Computed values

CaAs2O6(10-11) slab (space group P-31m); r²SCAN; γ_surf: 0.86 J/m^2
Ca4Au3Ga(012) slab (space group Pmm2); the study of adsorption in HSE06 (starting from r²SCAN's structures); E_ads(H) from HSE06: -0.686 eV
Sc2Br3 (space group C2/m); vdW-DF3-opt2; magnetic moment: 0.00 μB/atom
Na3GeTe3 (space group P21/c); r²SCAN+rVV10; magnetic moment: 0.00 μB/atom